Computed values

Crystal; Case; Functional; Remark; Result
ZnO:Sn (P6_3mc, N_Sn = 5.9×10²⁰ cm⁻³, substitutional on 1.39% of the Zn sublattice); non-SOC calculation, ordered array of neutral impurities, host at its undoped r2SCAN lattice constants; r2SCAN meta-GGA; not checked against measurements; computed intrinsic band gap of the host material 1.232 eV
SiGe (F-43m) with Ga on 0.926% of the Ge sites (2.2×10²⁰ cm⁻³); ordered alloy, periodic array of neutral dopants, at the undoped r2SCAN lattice, no spin-orbit coupling; TASK on r2SCAN geometries; not checked against measurements; computed intrinsic band gap of the host material 1.106 eV
tantalum-doped β-Ga2O3 (C2/m) at a doping level of 6.3×10²⁰ cm⁻³ (1.67% of the gallium sites); neutral dopant in a periodic supercell, site coordinated by 6 O, undoped r2SCAN lattice parameters, without SOC; LAK on r2SCAN geometries; not checked against measurements; computed intrinsic band gap of the host material 3.245 eV
P-substituted 2H-MoTe2 (P63/mmc, 6.25% of the Te sublattice, 1.6×10²¹ dopants/cm³); layered bulk, neutral dopants in a periodic supercell, undoped r2SCAN+rVV10 lattice parameters, without SOC; HSE06 on r2SCAN+rVV10 geometries; not checked against measurements; computed intrinsic band gap of the host material 1.181 eV
ZnO (P63mc) with Y on 6.25% of the Zn sites (2.6×10²¹ cm⁻³); periodic array of neutral dopants, at the undoped r2SCAN lattice, no spin-orbit coupling; TASK on r2SCAN geometries; not checked against measurements; computed intrinsic band gap of the host material 2.068 eV
F-substituted In2O3 (Ia-3, 4.17% of the O sublattice, dopant concentration 1.9×10²¹ cm⁻³); non-SOC calculation, ordered array of neutral impurities, host at its undoped r2SCAN lattice constants; TASK on r2SCAN geometries; not checked against measurements; computed intrinsic band gap of the host material 2.665 eV
R3m InGaZnO4 with 25% of the Ga atoms replaced by Ta (3.1×10²¹ cm⁻³); crystal with separate Ga and Zn layers, neutral dopants in a periodic supercell, undoped r2SCAN lattice parameters, without SOC; LAK on r2SCAN geometries; not checked against measurements; computed intrinsic band gap of the host material 1.981 eV
ZnO (P63mc) with H on 2.78% of the O sites (1.2×10²¹ cm⁻³); periodic array of neutral dopants, at the undoped r2SCAN lattice, site symmetry 3m, no spin-orbit coupling; HSE06 on r2SCAN geometries; not checked against measurements; computed intrinsic band gap of the host material 2.514 eV
germanium (space group Fd-3m) substitutionally doped with carbon to 2.0×10²⁰ atoms/cm³ (0.463 atomic percent); periodically doped with neutral impurities, r2SCAN cell parameters from before doping, excluding SOC, CB edge read at the L point; TASK on r2SCAN geometries; "not checked against measurements; the band edge that is followed isn't the host's outermost in this method"; computed intrinsic band gap of the host material 0.786 eV
heavily doped SiGe (F-43m) with 1.56% substitution of Si by Sn ([Sn] = 3.7×10²⁰ cm⁻³); ordered alloy, neutral dopants in a periodic supercell, undoped r2SCAN lattice parameters, without SOC; TASK on r2SCAN geometries; not checked against measurements; "computed intrinsic band gap of the host material 1.105 eV; computed E_LUMO − E_HOMO of the doped cell over the sampled k-points 1.086 eV"
heavily doped InP (F-43m) with 3.7% substitution of In by Sn ([Sn] = 7.3×10²⁰ cm⁻³); periodic impurity array (q = 0), undoped r2SCAN+rVV10 latt. params., w/o SOC; HSE06 on r2SCAN geometries; not checked against measurements; computed intrinsic band gap of the host material 1.401 eV
4H-SiC (space group P6₃mc) in which Ge replaces 6.25% of the Si atoms (3.0×10²¹ cm⁻³); dopants: neutral and periodic, site: hexagonal, neighbors: 4 C, lattice: undoped r2SCAN, site symmetry: 3m, SOC: off; HSE06 on r2SCAN geometries; not checked against measurements; computed intrinsic band gap of the host material 3.137 eV